DFT results

pristine monoclinic ZrO2(-111), N atom (in C3H8N; bonded to 2 C, and to Zr of the surface) of the adsorbed product of the step Hf(NEtMe)4 → Hf(NEtMe)3* + NEtMe*, 0.75 nm⁻² coverage by r2SCAN ΔSCF on r2SCAN+rVV10 geometries (remark: its lab check passed, but had no case like this; the product may have lower forms) -> core-level N 1s binding energy (from the vacuum level of the adsorbate-free surface, calibrated to one measured line) 401.91 eV
tetragonal (P42/nmc) HfO2 with Sm on 6.25% of the cation sites and compensating vacancies on 1.56% of the O sites, stress-free, one quasi-random Hf30Sm2O63 cell by r²SCAN (remark: not checked against measurements; the tetragonal cell is distorted, and is tetragonal only on average) -> shortest edge of the pseudocubic cell 5.094 Å, middle edge of the pseudocubic cell 5.119 Å, longest edge of the pseudocubic cell 5.166 Å
OH-terminated α-cristobalite SiO2(101) bearing 4.9 single Si–OH groups per square nanometer, C atom (in C12H34HfN4; bonded to 3 H and N; C-N 1.45 Å) of reacted Hf(NEtMe)4 (turned into C12H34HfN4 (with H2 from the slab, on O)), 0.61 nm⁻² coverage by r2SCAN+rVV10 (remark: other products may be lower) -> bond length C-H 1.10 Å, height above the adsorbate-free surface's top heavy atom 4.7 Å
Cl-terminated Si(100)-(2×1) (one Cl per dimer atom), etch step (*Si)2(*SiCl)SiCl + HCl(g) → (*Si)2SiCl2 + *SiHCl (HCl breaking the Si-Si dimer bond; doped with P; P in place of a subsurface Si, two bonds from the site), A_cell = 1.18 nm² by RPBE//r2SCAN+rVV10 (remark: not checked against measurements; a state is metallic, and so sensitive to the k-mesh) -> adsorption energy before reaction (negative if bound) 0.04 eV
an isolated pair of neutral F and Te atoms, lowest electronic state found, relative to the separate atoms by scalar-relativistic r2SCAN (remark: not checked against measurements) -> interaction energy (1.1 Å apart) 43.28 eV, interaction energy (1.2 Å apart) 23.81 eV, interaction energy (1.3 Å apart) 12.00 eV, interaction energy (1.4 Å apart) 4.924 eV, interaction energy (1.5 Å apart) 0.761 eV, interaction energy (1.6 Å apart) -1.613 eV
Al (space group Fm-3m), Sb on Al's site at the 1/2⟨110⟩ edge dislocation, Burgers vector 1/2⟨110⟩, line along ⟨112⟩, glide plane (111), one defect per 9.8 Å of line by r2SCAN on PBEsol geometries (remark: this method missed its lab check) -> binding energy to the dislocation (positive if they attract) 0.64 eV
pristine Ru(0001), reaction HfCp(NMe2)3 → C11H22HfN3* + H* (by C-H scission; HfCp(NMe2)3 = (cyclopentadienyl)tris(dimethylamido)hafnium) at a full inhibitor layer of 2,2,6,6-tetramethyl-3,5-heptanedione (enol) (bound by Hthd → C11H19O2* + ½ H2; 1.9 per nm²), 1.57 nm² supercell, gas pressure 10 Pa by transition-state theory on optB88-vdW//r2SCAN+rVV10 (remark: not checked against measurements; with estimated vibrations) -> Arrhenius activation energy of the reaction from the adsorbed state (250 °C) 2.10 eV, log10 of the rate constant of the reaction from the adsorbed state in s⁻¹ (250 °C) -11.8, log10 of the reaction probability per collision (250 °C) -23.6
bare TiN(100), O atom (in C5H2F5O2; bonded to H and C, and to Ti of the surface; donating an H bond to O) of reacted hexafluoroacetylacetone (enol) (split into C5H2F5O2 (on Ti) and F (on Ti)), coverage 0.86 per nm² by PBEsol ΔSCF on r2SCAN+rVV10 geometries (remark: its lab check passed, but had no case like this; other products may be lower) -> core-level O 1s binding energy (from the Fermi level, calibrated to one measured line) 533.97 eV
2H-WS2 (space group P63/mmc), Re on W's site by HSE -> highest stable charge 1 e, lowest stable charge -1 e
180° domain wall on the (11-20) plane in wurtzite InN, armchair domain wall between opposite polarities, +4% biaxial strain transverse to the polar axis by r2SCAN+rVV10 (remark: one structure has almost no gap) -> mean bond length of In (inside a domain) 2.195 Å, mean bond length of In (at the wall) 2.195 Å, mean bond length of In (at the moving wall's transition state) 2.211 Å
amorphous indium gallium zinc oxide with an atomic ratio of In:Ga:Zn = 3:1:2, O atom (bonded to 1 Ga and 2 Zn; 2.77 Å from the defect) at an O vacancy holding one H (charge +1; as H on metal; the missing O was bonded to 2 In and 2 Zn; nearest metals Zn at 1.9 Å, In at 2.1 Å, In at 2.9 Å, Zn at 3.1 Å and Ga at 3.1 Å) by LAK on r2SCAN geometries (remark: such values missed their lab check; a learned potential made the glass) -> quadrupole coupling C_Q of ¹⁷O -4.35 MHz
SiO2 on the polar faces of 4H-SiC, O vacancy (charge 0; 1.7 Å into the amorphous SiO2 from the interface at the C face (000-1) of 4H-SiC; nearest its centre are Si at 1.5 Å, Si at 1.5 Å and O at 2.3 Å) in a stack by PBEsol on HSE06 geometries (remark: atoms' shifts narrowly missed their lab check; one small model of the interface) -> initial-state Si 2p binding-energy shift caused by the defect (one atom 1.5 Å from the defect's centre, the lower in value of 2 sorts there) -0.13 eV, initial-state Si 2p binding-energy shift caused by the defect (one atom 1.5 Å from the defect's centre, the higher in value of 2 sorts there) -0.02 eV, initial-state O 1s binding-energy shift caused by the defect (one atom 2.3 Å from the defect's centre) 0.15 eV, initial-state O 1s binding-energy shift caused by the defect (one atom 2.5 Å from the defect's centre) 0.27 eV, initial-state O 1s binding-energy shift caused by the defect (mean over 2 atoms 2.7 Å from the defect's centre) -0.06 eV, initial-state C 1s binding-energy shift caused by the defect (one atom 2.9 Å from the defect's centre, the lower in value of 2 sorts there) -0.04 eV
gas-phase dissociative ionization e⁻ + IrCp(C2Me2) → Ir(C2Me2) + Cp⁺ + 2 e⁻, C2Me2: 2-butyne by ωB97M-V//ωB97X-D3(BJ) (remark: not checked against measurements) -> thermochemical threshold energy at 0 K 13.25 eV
Ge–Si oxidation by H2O2(aq) in SiGe modeled as the GeH3-SiH3 cluster, 3 extra explicit H2O, [etchant] = 1 M, multistep oxidation pathway by DLPNO-CCSD(T)/CBS//B3LYP-D4 plus ωB97M-V/SMD solvation (remark: this method missed its lab check; ωB97M-V's barriers for Ge and SiGe are far above those from measured etch rates) -> Gibbs energy barrier at 25 °C (largest rise from the reactants or any minimum reached first) 142.2 kJ/mol, log10 of the Eyring rate per bond in s⁻¹ (25 °C, 1 mol/L of etchant) -12.1
reaction in which aqueous peracetic acid oxidizes the silicon–hydrogen bond of the Si(SiH3)(SnH3)(OH)-H cluster model for SiGeSn, explicit solvation by 3 further H2O, 1 mol/L etchant, a pathway other than the lowest identified, oxidation proceeding in one step by ωB97M-V/C-PCM//B3LYP-D4 (remark: this method missed its lab check; probably too high, as this functional overestimates saddles with a long O-O bond) -> Gibbs energy barrier at 25 °C (largest rise from the reactants or any minimum reached first) 138.7 kJ/mol
Ge-doped tetragonal ZrO2 (P42/nmc) with 3.12% of the cation sites substituted, zero stress, one Zr31GeO64 special quasirandom structure (SQS) by HSE (remark: not checked against measurements) -> computed band gap (counting any defect levels) 5.74 eV